DFT (r2SCAN) predicts that Sb substituting for Ge (site 4 of 12) in SnGe6Si in Cm (1 in 36) has a unit-cell parameter a of 7.091 Å, a unit cell dimension b of 4.094 Å, a cell length c of 26.83 Å, an average bond length at the dopant site (4 nearest neighbors) of 2.652 Å and a ΔV_atom/V_atom of 1.374 %. DFT (PBEsol) gives Ga2Al3As3Sb2 (100) in No. 119 (film thickness 8.3 Å) an electron affinity of 4.21 eV.